{"formula": "perovskite SrHfO3 with 1 Zn for Hf and 2 Ta for Hf in 8 formula units", "case": "lowest arrangement found, stress-free, space group P-1, pseudocubic axes a ≤ b ≤ c, single domain at 0 K and fixed strain", "xc": "DFT (PBEsol)", "remark": "the same calculation in r2SCAN+rVV10 missed its lab check", "mean static dielectric constant ε0": 35.4, "a-axis static dielectric constant": 34.8, "static dielectric constant along b": 36.6, "static dielectric constant along c": 34.6}
{"formula": "a-InGaZnO (In:Ga:Zn = 2:1:3)", "case": "O atom (bonded to 3 In and 1 Ga; 3.30 Å from the defect) at an O vacancy (charge 0; the missing O was bonded to 2 In and 1 Zn; nearest metals In at 2.0 Å, Zn at 2.3 Å, In at 2.6 Å, Zn at 2.6 Å and In at 3.0 Å)", "xc": "r2SCAN meta-GGA", "remark": "such values missed their lab check; a learned potential made the glass; it may ionize in a larger cell", "¹⁷O quadrupolar coupling constant C_Q [MHz]": -2.91, "electric-field-gradient (EFG) asymmetry η": 0.89}
{"formula": "amorphous gallium zinc oxide with an atomic Ga:Zn ratio of 1:5", "case": "Zn atom (bonded to 3 O and 1 H; to 4 O without the defect; 2.15 Å from the defect) at an O vacancy holding one H (charge -1; as H on metal; the missing O was bonded to 1 Ga and 3 Zn; nearest metals Zn at 1.6 Å, Zn at 2.2 Å, Zn at 2.2 Å, Ga at 2.3 Å and Zn at 3.3 Å)", "xc": "HSE06 on r2SCAN geometries", "remark": "such values missed their lab check; a learned potential made the glass; it may ionize in a larger cell; metals trap two of the electrons, and in HSE06 such forms are almost never as stable as charge +1", "⁶⁷Zn NMR quadrupolar coupling parameter C_Q [MHz]": 45.3}
{"formula": "LiF (100)", "case": "ligand transfer F* + BCl3 → Cl* + BFCl2, which hands Cl to a top Li atom (originally bonded to 5 F), 1.18 nm² cell", "xc": "r2SCAN+rVV10", "remark": "not checked against measurements", "ΔE_min of the bound states found relative to the separated reactants [eV]": -1.19, "reaction energy from the most strongly bound state found to the separated products [eV]": 0.88}
{"formula": "the gas-phase protolysis Al(CH3CH(CH3)O)(CH3)F + HF → Al(CH3CH(CH3)O)F2 + CH4", "xc": "transition-state theory with Eckart tunneling on PW6B95-D3(BJ)//ωB97X-D3(BJ)", "remark": "the same calculation in ωB97M-V missed its lab check on rates; overstated, as the saddle lies below the reactants", "log10 k_HPL at 100 °C (k in cm³/molecule/s)": -11.6, "log10 k_HPL at 200 °C (k in cm³/molecule/s)": -11.9, "log10 k_HPL at 300 °C (k in cm³/molecule/s)": -12.1, "log10 k_HPL at 400 °C (k in cm³/molecule/s)": -12.2}
{"formula": "a-InGaZnO (In:Ga:Zn = 2:3:1)", "case": "O atom (bonded to 1 In and 2 Ga; to 2 In and 2 Ga without the defect; 2.35 Å from the defect) at an O vacancy (charge +2; the missing O was bonded to 1 In and 2 Ga; nearest metals In at 1.9 Å, Ga at 2.5 Å, Ga at 2.6 Å, Ga at 3.0 Å and Ga at 3.3 Å)", "xc": "LAK on r2SCAN geometries", "remark": "such values missed their lab check; a learned potential made the glass", "¹⁷O quadrupolar coupling constant C_Q [MHz]": 4.78}
{"formula": "the aqueous cleavage of the Si-Si bond of Si(OSiH3)2(SiH3)-SiH3 (a cluster model of silicon under its native oxide) by F⁻", "case": "3 further explicit waters, etchant at 1 mol/L, associative path", "xc": "r2SCAN-D4/SMD//B3LYP-D4", "remark": "this method missed its lab check; the change with temperature is unreliable; B3LYP-D4 and ωB97M-V disagree, so the saddle may be misplaced", "per-bond log10 TST rate (rate in s⁻¹) for 1 M etchant at T = 80 °C": 2.5}
{"formula": "quartz (silicon dioxide)", "sg": "P3₂21", "case": "carbon atom occupying a silicon lattice site paired with interstitial sodium (C_Si–Naᵢ), charge 0, spin 1/2, about C1 symmetry, nucleus: O with 1 C at 1.32 Å and 1 Si at 1.61 Å, 1.32 Å from the atom with the most spin", "xc": "r2SCAN on HSE06 geometries", "remark": "in a test radical the isotropic part was over 25% off the all-electron value", "¹⁷O isotropic hyperfine coupling constant [MHz]": -93.2, "anisotropic ¹⁷O hyperfine coupling constant b (A∥ = a + 2b) [MHz]": -14.6}
{"formula": "germanium", "case": "iodine at a substitutional site (I_Ge), charge +1, no free-carrier scattering", "xc": "HSE06 (partly with r2SCAN force constants) + T-matrix and Boltzmann transport", "remark": "the same calculation in r2SCAN missed its lab check on dopants that give free carriers; rough, as it's largely extrapolated to long waves; rough, as its electronic state depends on the k-points; the force constants are rough", "phonon heat conductivity for 1 × 10²¹ defects per cubic centimeter at 300 K [W/m·K]": 9.60}
{"formula": "amorphous In-Ga-Zn oxide (In:Ga:Zn = 4:1:1)", "case": "O atom (bonded to 3 In; 3.11 Å from the defect) at an O vacancy holding one H (charge +1; as H on metal; the missing O was bonded to 4 In; nearest metals In at 2.1 Å, In at 2.2 Å, In at 2.3 Å, In at 2.8 Å and In at 3.8 Å)", "xc": "r2SCAN meta-GGA", "remark": "such values missed their lab check; a learned potential made the glass", "¹⁷O quadrupolar coupling constant C_Q [MHz]": 4.49, "electric-field-gradient (EFG) asymmetry η": 0.73}
{"formula": "splitting of surface-bound Si₂H₆ into 2 surface-bound SiH₃ fragments on molybdenum(321) with a pre-existing silicon coverage of 5.4 atoms per nm²", "case": "1.11 nm² cell", "xc": "harmonic transition-state theory on r2SCAN+rVV10//rev-vdW-DF2", "remark": "the same calculation in rev-vdW-DF2 missed its lab check on clean surfaces' barriers; an adsorbed state may be short-lived; the barrier may be far too high, as the top wasn't joined to the reactant; no saddle, as the path falls straight to the products; further bonds break past the saddle", "common logarithm of the rate constant of the back reaction in s⁻¹ per site, at 300 °C and unit coverages": -4.3}
{"formula": "diamond (carbon)", "case": "oxygen at a substitutional site paired with a vacancy (O_C–Vac_C), charge +1, spin 1/2, about Cs symmetry, nucleus: O with 3 C at 1.54 Å, part of the defect, 2.75 Å from the atom with the most spin", "xc": "r2SCAN on HSE06 geometries", "remark": "may be spin-contaminated; in a test radical the isotropic part was over 25% off the all-electron value", "¹⁷O isotropic hyperfine coupling constant [MHz]": -1.88, "anisotropic ¹⁷O hyperfine coupling constant b (A∥ = a + 2b) [MHz]": -1.68}